- fluorinated α-Al2O3(0001), with 15.3 F per nm², reaction Al(SCH3)* + F* + CH3SH(g) → Al(SCH3)2* + HF(g) at a top Al atom (originally bonded to 3 O and 3 F), 1.37 nm² cell: ωB97M-V//r²SCAN+rVV10 (remark: not checked against measurements; a state may be metastable) ligand-uptake reaction energy 1.90 eV
- CaF2(111), reaction Ca(HCOO)* + F* + HCOOH(g) → Ca(HCOO)2* + HF(g) at a top Ca atom (originally bonded to 7 F), surface area of 1.52 nm² per cell: RPBE//r²SCAN+rVV10 (remark: not checked against measurements) ligand-uptake reaction energy 0.48 eV
- β-ZrF4(100) surface, reaction Zr(CH3COO)3* + F* + CH3COOH(g) → Zr(CH3COO)4* + HF(g) at a top Zr atom (originally bonded to 6 F), surface area of 1.54 nm² per cell: HSE06-D3(BJ)//r²SCAN+rVV10 (remark: not checked against measurements; a state may be metastable) ligand-uptake reaction energy 0.99 eV
- fluorinated monoclinic HfO2(-111), with 18.3 F per nm², reaction Hf* + F* + C2H6(g) → Hf(C2H5)* + HF(g) at a top Hf atom (originally bonded to 6 F; already out on the surface, 6.3 Å from its lattice site), in a rebuilt form of the surface, 1.31 nm² cell: RPBE//r²SCAN+rVV10 (remark: not checked against measurements; the surface has many rebuilt forms, and lower ones may exist; the surface is metastable, as it has a lower form) ligand-uptake reaction energy 2.50 eV
- alpha-AlF3 (01-12), 5-fold coordinated site, reaction Al(OH)* + F* + H2O(g) → Al(OH)2* + HF(g) at a top Al atom (originally bonded to 5 F), surface area of 1.92 nm² per cell: RPBE//r²SCAN+rVV10 (remark: not checked against measurements) ligand-uptake reaction energy 0.32 eV
- F-covered bixbyite Y2O3(111) with 3.1 F atoms per nm², reaction Y* + F* + Si(CH3)3(OCH3)(g) → Y(OCH3)* + SiF(CH3)3(g) at a top Y atom (originally bonded to 3 O and 3 F), surface area of 1.94 nm² per cell: RPBE//r²SCAN+rVV10 (remark: not checked against measurements) ligand-uptake reaction energy 0.12 eV
- amorphous HfOF2 (a-HfOF2), reaction HfH* + F* + SiH4(g) → HfH2* + SiH3F(g) at a top Hf atom (originally bonded to 6 F), surface area of 1.39 nm² per cell: r²SCAN+rVV10 (remark: not checked against measurements; one site of one small amorphous model) ligand-uptake reaction energy 0.96 eV
- MgCl2(10-14), reaction Mg* + Cl* + CH3COOH(g) → Mg(CH3COO)* + HCl(g) at a top Mg atom (originally bonded to 5 Cl), surface area of 1.56 nm² per cell: HSE06-D3(BJ)//r²SCAN+rVV10 (remark: not checked against measurements) ligand-uptake reaction energy -0.16 eV
- GaF3(01-12) at its fivefold site, reaction Ga(tfac)2* + F* + Htfac(g) → Ga(tfac)3* + HF(g) (tfac = trifluoroacetylacetonate) at a top Ga atom (originally bonded to 5 F), surface area of 2.01 nm² per cell: HSE06-D3(BJ)//r²SCAN+rVV10 (remark: not checked against measurements; a state may be metastable) ligand-uptake reaction energy 1.08 eV
- SnF4(001), reaction Sn* + NMe3(g) → Sn(NMe3)* at a top Sn atom (originally bonded to 6 F), surface area of 1.65 nm² per cell: rev-vdW-DF2//r²SCAN+rVV10 (remark: not checked against measurements) ligand-uptake reaction energy -1.95 eV
- β-ZrF4(100) with one added ZrF4 unit, reaction Zr(OH)3* + F* + H2O(g) → Zr(OH)4* + HF(g) at the added Zr atom (originally bonded to 6 F), 1.54 nm² cell: r²SCAN+rVV10 (remark: not checked against measurements) ligand-uptake reaction energy 0.30 eV
- six-coordinated surface site of ScF3(100), reaction Sc* + F* + HI(g) → ScI* + HF(g) at a top Sc atom (originally bonded to 6 F), surface area of 1.62 nm² per cell: r²SCAN+rVV10 (remark: not checked against measurements) ligand-uptake reaction energy -0.01 eV
- SrF2(111), reaction Sr* + en(g) → Sr(en)* (en = ethylenediamine) at a top Sr atom (originally bonded to 7 F), surface area of 1.29 nm² per cell: HSE06-D3(BJ)//r²SCAN+rVV10 (remark: not checked against measurements) ligand-uptake reaction energy -0.96 eV
- amorphous HfF4, reaction Hf(C2H5)3* + F* + Zn(C2H5)2(g) → Hf(C2H5)4* + ZnF(C2H5)(g) at a top Hf atom (originally bonded to 6 F), 1.39 nm² cell: ωB97M-V//r²SCAN+rVV10 (remark: not checked against measurements; one site of one small amorphous model) ligand-uptake reaction energy 2.76 eV